compound  space group  system  method  remark  result
isolated slab with 6 metal-atom layers built from bulk P21/c ZrO2 in the (-111) orientation  -  unpassivated, 44 Å² cell containing 2 Y_Zr and 1 oxygen vacancy, dopants in the second cation layer from the surface  r²SCAN+rVV10  not checked against measurements  mean Y ECoN 7.4; mean Y bond distance 2.314 Å; average net Bader charge per Y atom 2.25 e; Y–Y nearest-neighbour separation 3.61 Å; separation of the closest Y–V_O pair 4.10 Å; average change in the vectors between bonded atoms far from any dopant 0.11 Å
amorphous mixed oxide of indium, gallium and zinc in the atomic proportions 1:1:2  -  Zn atom (neighbours O at 1.87, 1.95, 2.02 and 2.11 Å; nearest metal Ga at 2.76 Å; 4.25 Å from the defect) at an O vacancy (charge +1; the missing O was bonded to 2 In and 1 Ga; nearest metals In at 2.1 Å, Ga at 2.5 Å, In at 2.6 Å, Zn at 3.1 Å and In at 4.0 Å)  LAK on r²SCAN geometries  a learned potential made the glass; this form is never the stable one in HSE06  s-projected atomic spin population (PAW sphere) 0.007 electrons; np↑ − np↓ within the atomic PAW sphere 0.006 electrons; d-orbital spin population in the atom's PAW sphere 0.000 electrons
the reaction Ir(CH2CHCHCH2)Cp(g) + 47/4 O2(g) → Ir(s) + 9 CO2(g) + 11/2 H2O(g)  -  -  RPBE//rev-vdW-DF2  this method missed its lab check, putting depositions too far uphill  electronic energy of reaction -49.53 eV; Gibbs free energy of reaction at 200 °C and 1 bar partial pressure of each gas -50.11 eV; Gibbs free energy of reaction at 300 °C and 1 bar partial pressure of each gas -50.30 eV; Gibbs free energy of reaction at 400 °C and 1 bar partial pressure of each gas -50.51 eV
OH⁻ attack on an Al(OH)2(H2O)-SbH2 cluster representing AlSb with Al–Sb bond rupture in aqueous medium  -  hydrolysis reaction, 3 additional explicit waters, etchant concentration 1 mol/L  ωB97M-V/SMD//B3LYP-D4  this method missed its lab check; includes the metal's uptake of water; the metal may hold too few waters  E_elec(RC) rel. to isolated reactants -145.9 kJ/mol; electronic energy of the first transition state relative to the separated reactants (Al-Sb breaks) -140.3 kJ/mol; electronic energy of the intermediate relative to the separated reactants (with the bond broken and no new group other than water on the metal) -149.7 kJ/mol; electronic energy of TS2 (H transfer) relative to the separated reactants -125.7 kJ/mol; ΔEel(separated reactants → product complex) -196.9 kJ/mol
perovskite-type CaZrO3  -  (001) film, -3% epitaxial strain, P21/m structure, pseudocubic cell with a ≤ b  LDA  the same calculation in r2SCAN+rVV10 missed its lab check; r2SCAN+rVV10 missed a lab check of how strain shifts anatase's soft mode  a-axis soft-mode frequency 224 1/cm; frequency of the b-polarised soft phonon 67 1/cm; soft-mode frequency (E ∥ c) 114 1/cm; relative contribution of the soft mode to the lattice dielectric constant along a 0.28; fractional soft-mode contribution to ε_ion along b 0.61; relative contribution of the soft mode to the lattice dielectric constant along c 0.38
Cl⁻ formation from gaseous HfCl(NH2)2 by electron-induced ion-pair dissociation, leaving Hf(NH2)2⁺  -  -  r²SCAN-D4//ωB97X-D3(BJ)  not checked against measurements  thermochemical threshold at 0 K 8.03 eV
CpH adsorbed on Mo(110)  -  -  detailed balance with unit sticking on r²SCAN+rVV10//rev-vdW-DF2  the same calculation in rev-vdW-DF2 missed its lab check on binding energies  log10 of the rate constant for desorption in s⁻¹ at 200 °C -12.0; log10 of the rate constant for desorption in s⁻¹ at 300 °C -6.7; log10 of the rate constant for desorption in s⁻¹ at 400 °C -3.1
substrate-free Hf0.5Zr0.5O2 film with a thickness of 6 cation layers, cut parallel to the (001) plane of the polar Pca21 crystal  -  polar along c, alternating Hf/Zr cation planes, lateral lattice relaxed (areas as cut), bare surfaces named after the polarization direction as cut  r²SCAN on r²SCAN+rVV10 geometries  not checked against measurements; the film left that phase as it relaxed, and what it became depends on the search  slab energy in excess of the bulk crystal divided by the total area of both surfaces 1.010 J/m²; relative energy with the bulk monoclinic (P21/c) phase set to zero 333.0 meV per cation; vacuum level step across the film (positive-polarization side minus negative-polarization side) 0.01 eV
monoclinic ZrO2  -  Os substituting for Zr, spin state with total moment 1 μB for defect charge -3 and 0 μB for defect charge -4, metastable form of the defect at charge -4  HSE06  one charge is never the lowest (negative U); it has rearranged away from the named sites  transition level ε(4-/3-) measured from the VBM 5.15 eV; transition level ε(4-/3-) measured down from the CBM 0.14 eV
elementary step CH3O* + * → CH3* + O* on TaSi2(10-12) with Si termination  -  -  rev-vdW-DF2  a structure isn't fully relaxed; the surface itself rearranges  breaking C-O bond distance at the TS 2.10 Å; transition-state imaginary-mode wavenumber with immobile slab atoms, sign dropped 397 1/cm; Bader charge on the adsorbate in the transition state (net) -1.17 e; ΔZPE‡ (forward) -0.14 eV
ZrO2/SiO2 bilayer on (001) silicon  -  Zr atom (bonded to 7 O at 2.03 to 2.42 Å; 5.1 Å into the amorphous ZrO2 from the SiO2/ZrO2 interface nearest the channel's lower face) in a stack  HSE06  one small model of the interface  zirconium partial atomic charge (IAO scheme, ground state) 1.63 e
ligand-exchange equilibrium [Al(H2O)6]³⁺ + C5HF6O2⁻ ⇄ [Al(C5HF6O2)(H2O)4]²⁺ + 2 H2O in aqueous medium  -  ligand, in any protonation state: hexafluoroacetylacetonate  r²SCAN-D4/SMD//B3LYP-D4 with no outer waters  the same calculation in ωB97M-V/SMD missed its lab check; the method's mean absolute error on like measurements is 8.8 log units  base-10 logarithm of the binding constant K at 25 °C 9.4
single Mo atom on freestanding monolayer 1H-WS2 with one W and its six coordinating S atoms removed  -  -  HSE06+rVV10 on r²SCAN+rVV10 geometries  the same calculation in r2SCAN+rVV10 missed its lab check; the empty opening is metastable  binding energy at the most stable site, relative to the free atom (positive = bound) 6.45 eV; energy at the penetration transition state, referenced to the free atom -6.16 eV; most favourable site energy, adatom on the perfect sheet taken as zero -5.65 eV; transition-state energy for passing through the sheet, relative to an adatom on the pristine sheet -5.37 eV
gaseous MgMe(NH2)  -  name: amido(methyl)magnesium  B2GP-PLYP-D3(BJ)//ωB97X-D3(BJ)  not checked against measurements; the ion is at best metastable  adiabatic electron affinity (AEA) 0.09 eV; vertical detachment energy (VDE) of the anion 0.54 eV
titanium silicide TiSi2  Fddd  freestanding 0.41 nm (010) film, cell axes a, b, c in order of increasing length, atomic layers: 6, termination: Si on both faces, unrelaxed outermost Si–Ti interlayer spacing: 0.72 Å  PBEsol on rescaled r²SCAN geometries  not checked against measurements; partly reconstructed from the ideal cut  E − E_bulk per atom at 0 K 0.844 eV per atom; excess energy per unit nominal surface area at 0 K 2.01 J/m²
In-Ga-Zn-O in the amorphous phase, cation composition In:Ga:Zn = 2:1:2  -  -  DD-PBE0  a learned potential made the glass; larger cells give narrower gaps  calculated electronic band gap, tail states included 3.16 eV
a-SiO2 slab with 4.1 surface OH per nm²  -  dichlorobis(cyclopentadienyl)hafnium adsorbed on a full inhibitor layer of (dimethylamino)trimethylsilane (bound by SiMe3(NMe2) + H* → SiC3H9* + C2H7N; 2.8 per nm²), less one molecule per cell,, 1.45 nm² slab cell, gas phase at 10 Pa  transition-state theory on HSE06-D3(BJ)//r²SCAN+rVV10  not checked against measurements; one patch of a glass that a learned potential made; the slab has a lower form; with estimated vibrations  common logarithm of the fraction of sites occupied by the intact molecule at equilibrium at 250 °C, disregarding reactions -5.5
wurtzite CoO(0001) with 5.7 bridging OH per nm² (a model of cobalt's native oxide)  -  bis(ethylcyclopentadienyl)ruthenium adsorbed, 1.40 nm² cell, gas at 10 Pa  transition-state theory on optB88-vdW//r²SCAN+rVV10  not checked against measurements; this method nearly closes the oxide's gap  common logarithm of the fraction of sites occupied by the intact molecule at equilibrium at 250 °C, disregarding reactions -3.6
reaction H2* → 2 H* on Si-terminated Mo3Si(110)  -  -  optB88-vdW//rev-vdW-DF2  not checked against measurements  energy of reaction with all species adsorbed separately 0.27 eV
isolated neutral Ir–Ir diatomic system  -  lowest state identified, spin-unrestricted SCF  scalar-relativistic r²SCAN  -  expectation value of the total spin-squared operator S² at r = 1 Å 2.49; expectation value of the total spin-squared operator S² at r = 1.1 Å 2.01; expectation value of the total spin-squared operator S² at r = 1.2 Å 0.00; expectation value of the total spin-squared operator S² at r = 1.3 Å 0.00; expectation value of the total spin-squared operator S² at r = 1.4 Å 0.00; expectation value of the total spin-squared operator S² at r = 1.5 Å 0.00
free-standing (0001) film of 4 cation layers cut from hexagonal (P-3m1) La2O3  -  3.9 × 3.9 × 6.1 Å cell setting, 2×2 lateral supercell, uptake of 7 H2O per 53 Å² of each surface  r²SCAN+rVV10  not checked against measurements; the film left that phase as it relaxed, and what it became depends on the search; the phase may yet survive in DFT  average bond length of 4-fold coordinated surface O 2.50 Å; mean net Bader charge of surface O coordinated to 4 metal atoms -1.37 e; mean metal–ligand bond length of surface OH species attached to 2 metal centres 2.55 Å; average Bader charge per surface OH group with 2 cation neighbors -0.74 e; mean metal–ligand bond length of surface OH species attached to 3 metal centres 2.48 Å; average Bader charge per surface OH group with 3 cation neighbors -0.73 e
0°-aligned HfSe2-on-GaSe heterobilayer in the AbbA CaB registry  -  anion positions in capital letters, lowest plane first, strained to remove the lattice mismatch  r²SCAN+rVV10  not checked against measurements  calculated bandgap 0.92 eV
the gas-phase dissociation InH2(NHMe) → InH(NHMe) + H  -  -  r²SCAN-D4//ωB97X-D3(BJ)  not checked against measurements  dissociation energy at 0 K 2.94 eV
NH3* → NH2* + H* step on the Al-terminated γ-TiAl(110) slab  -  -  harmonic transition-state theory on r²SCAN+rVV10//rev-vdW-DF2  the same calculation in rev-vdW-DF2 missed its lab check on barriers; the slab's lower magnetic state isn't used  log10 of the forward rate coefficient in s⁻¹ at 200 °C 3.4; log10 of the forward rate coefficient in s⁻¹ at 300 °C 4.9; log10 of the forward rate coefficient in s⁻¹ at 400 °C 6.0; common logarithm of the rate constant of the back reaction in s⁻¹ per site, at 300 °C and unit coverages -1.0; log10 γ at 300 °C, γ = reaction probability per gas-surface collision -2.1
one Nb atom on defect-free freestanding single-layer 1H-NbS2  -  -  r²SCAN+rVV10 on rev-vdW-DF2 geometries  this method missed its lab check; noisy, as this method makes the sheet falsely magnetic  binding energy at the most stable site, relative to the free atom (positive = bound) 6.37 eV; energy at the penetration transition state, referenced to the free atom -3.48 eV
Si(100)-(2×1), with one NH2 and one H on each dimer, and every NH2 on the same side of the row  -  reaction NH2* + aniline → NHPh* + NH3, 1.18 nm² cell  optB88-vdW//r²SCAN+rVV10  not checked against measurements  ΔE, separated reactants → adsorbed products -0.65 eV; ΔEr for non-interacting reactants going to non-interacting products -0.27 eV; product desorption energy 0.38 eV
cyclo-CH(CH2CH3)CH2CH2CH2CH2 adsorbed on Rh(211)  -  -  rev-vdW-DF2  -  change in zero-point energy upon adsorption -0.11 eV; Bader charge on the adsorbate (net) 0.00 e; ΔΦ upon adsorption (1 adsorbate per 1.07 nm²) -0.61 eV; upper end of the adsorbate's harmonic vibrational spectrum 3003 1/cm
Zn(C2H5)(acac)* → Zn(C2H5)* + acac* on Cu(111)  -  acac: acetylacetonate  harmonic transition-state theory on RPBE//rev-vdW-DF2  -  common logarithm of the rate constant of the back reaction in s⁻¹ per site, at 300 °C and unit coverages 10.5; log10 γ at 300 °C, γ = reaction probability per gas-surface collision -12.5
the aqueous cleavage of the Si-N bond of Si(OH)3-N(SiH3)2 (a cluster model of silicon nitride) by two HF  -  3 further explicit waters, etchant at 1 mol/L, its parts already together, associative path  LC-ωPBE-D3(BJ)/SMD//B3LYP-D4  this method missed its lab check  Gibbs energy of the fourth transition state relative to the separated reactants (Si-N breaks and 2 H transfers, 25 °C) 54.1 kJ/mol; Gibbs energy ΔG of the post-reactive complex relative to the reactants at infinite separation (25 °C) -11.4 kJ/mol
monoclinic HfO2  -  interstitial O, total spin moment of 0 μB in the 0 charge state and 1 μB in the -1 charge state  DD-r²SCAN  one charge is never the lowest (negative U)  configuration-coordinate difference ΔQ between the q = 0 and q = -1 equilibrium geometries 6.55 amu^½ Å; maximum ionic displacement between the 0 and -1 charge states 1.01 Å
Si(001) 2×1 surface with the first layer replaced by Ge, without co-adsorbates  -  reaction C(CH3)3* → H* + CH2C(CH3)2(g) (β-hydride elimination; the group's β H atom goes to a surface Ge atom that is two bonds from its site) at the two atoms of one dimer (Ge-C(CH3)3 and Ge-H), cell cross-section 2.36 nm² parallel to the surface  r²SCAN+rVV10  -  ZPVE correction to the activation barrier -0.18 eV
a (001) superlattice of rutile TiO2 and SiO2  -  3 and 3 cation planes in turn, stress-free, space group Amm2, the ideal rutile cell's axes a ≤ b, single domain at 0 K and fixed strain  PBEsol  the same calculation in r2SCAN+rVV10 missed its lab check; the cell is polar, so this may be a frozen ferroelectric's response; undoped rutile TiO2 comes out much too soft  lowest principal static dielectric constant 22.6; intermediate principal static dielectric constant 26.3; maximum static dielectric eigenvalue ε_max 56.5